Formula; Space group; Method; Result
GaScSnZn; Pmmm, #47; DFT-r2SCAN; "nearest neighbours (Sc–Ga) 2.94 Å; nearest neighbours (Zn–Sn) 2.94 Å"
Nd2MoC2; P42/mnm; DFT-r2SCAN; "nearest neighbours (Mo–C) 2.07 Å; nearest neighbours (Nd–C) 2.50 Å"
IrLa2Rh3; R-3m, #166; DFT-r2SCAN; "nearest neighbours (Rh–Ir) 2.71 Å; nearest neighbours (Rh–Rh) 2.71 Å; nearest neighbours (La–Rh) 3.18 Å"
Br8Cs3GeTl3; R-3m, #166; r²SCAN+rVV10; "nearest neighbours (Ge–Br) 2.85 Å; nearest neighbours (Tl–Br) 3.31 Å; nearest neighbours (Cs–Br) 3.52 Å"
BeLi4O3; Cc, #9; DFT-r2SCAN; "nearest neighbours (Be–O) 1.54 Å; nearest neighbours (Li–O) 1.87 Å"
Cr3CsSe8V2; C2/m, #12; DFT-r2SCAN; "nearest neighbours (V–Se) 2.42 Å; nearest neighbours (Cr–Se) 2.49 Å; nearest neighbours (Cs–Se) 3.58 Å"
AgCl8V2; C2/m, #12; r²SCAN+U+rVV10; "nearest neighbours (V–Cl) 2.16 Å; nearest neighbours (Ag–Cl) 2.59 Å"
Cs4ErHo3Se8; R-3m, #166; r²SCAN+rVV10; "nearest neighbours (Er–Se) 2.86 Å; nearest neighbours (Ho–Se) 2.86 Å; nearest neighbours (Cs–Se) 3.55 Å"
CoGaMg; Pmmm, #47; DFT-r2SCAN; "nearest neighbours (Co–Ga) 2.40 Å; nearest neighbours (Mg–Co) 2.66 Å"
Cs2ZrTe3O12; R-3m; DFT-r2SCAN; "nearest neighbours (Te–O) 1.87 Å; nearest neighbours (Zr–O) 2.08 Å; nearest neighbours (Cs–O) 3.19 Å"
C4H6PtS6; P21/c; r²SCAN+rVV10; "nearest neighbours (C–H) 1.09 Å; nearest neighbours (C–C) 1.50 Å; nearest neighbours (C–S) 1.67 Å; nearest neighbours (S–S) 2.05 Å; nearest neighbours (Pt–S) 2.28 Å"
AuNY2; Cmcm, #63; DFT-r2SCAN; "nearest neighbours (Y–N) 2.36 Å; nearest neighbours (Au–Au) 2.88 Å"